Simulation summary

formula	space group	case	method	remark	result
monoclinic Al4Cu6NiCo	C2/m, monoclinic	-	r²SCAN	-	net spin moment 0.19 μB per atom
tetragonal Ga2In3As2Sb3	I-4m2, tetragonal	-	GGA-PBEsol	without LO-TO splitting	highest phonon wavenumber at q = 0 (without LO–TO splitting) 222 1/cm
2H-AlCuO2	P6_3/mmc, hexagonal	Tl substitutional on Al, substituted fraction x = 1/18	HISS	-	theoretical largest energy gap near the Fermi level 4.083 eV; theoretical E_gap (HOMO-LUMO) 4.083 eV
monoclinic W2S3Se	Cm, monoclinic	nanosheet, 1L nanosheet	PET-OMat-S+D3(BJ) (machine-learned potential)	-	cleavage energy 0.53 J/m²
triclinic Ba2Se3S	P1, triclinic	neutral Se vacancy (site 2 of 3), 36-site supercell, all Δμ = 0 relative to the elemental phases	OFR2	doubtful: it includes the strain energy of another functional's geometry	formation enthalpy 0.95 eV
trigonal Ti4Mg2CN	P-3m1, trigonal	-	PET-MAD-S 1.6 (machine-learned potential)	-	lowest ω_opt(Γ) (< 0 if imaginary) 59.42 1/cm
orthorhombic La4GeTe3	Cmmm, orthorhombic	Se substitutional on Te (site 2 of 2), substituted fraction x = 1/12	DFT-LDA	doubtful: it includes the strain energy of another functional's geometry	ΔE_sub -0.79 eV
hexagonal Pd3Sc3Mg2	P6_3/mcm, hexagonal	Ti substitutional on Sc, substituted fraction x = 1/12	r²SCAN	-	a 7.915 Å; c 5.479 Å; ⟨dNN⟩ (dopant site, 15-fold coordination) 3.154 Å; atomic volume change ΔΩ/Ω0 -1.197 %
rhombohedral Ti7C3N4	R-3m, rhombohedral	-	DFT-LDA	doubtful: it includes the strain energy of another functional's geometry	enthalpy of formation -1.71 eV per atom
(110) tetragonal Rh2ZrHf3 surface	P4/mmm, tetragonal	d_slab = 6.9 Å	r²SCAN+D3(BJ)+SOC	doubtful: it includes the strain energy of another functional's geometry	surface energy 2.06 J/m²
Nb3S4	P-3m1	sheet, 1 layer	rVV10	-	work function Φ 5.81 eV
orthorhombic BiSc2LaO6	Pmm2, orthorhombic	neutral O vacancy (next to 2 Bi and 2 Sc), 30-site supercell, all Δμ = 0 relative to the elemental phases	HSE	-	formation enthalpy 4.01 eV
(100) tetragonal SnHgK2Se4 surface	I-42m, tetragonal	d_slab = 12.0 Å	DFT-LDA	-	ionization energy 5.67 eV
rhombohedral Zr2B	R-3m, rhombohedral	S substitutional on B, substituted fraction x = 1/8	BEEF-vdW	-	ΔE_sub 2.27 eV
Pb5STe4	C2/m	(110) surface, 8.5 Å film	DFT-LDA	-	theoretical minimum direct energy gap 0.868 eV
tetragonal Mo5W2Nb	I4/mmm, tetragonal	neutral Nb-on-W antisite, 32-site supercell, all Δμ = 0 relative to the elemental phases	AM05	doubtful: it includes the strain energy of another functional's geometry	formation enthalpy -0.35 eV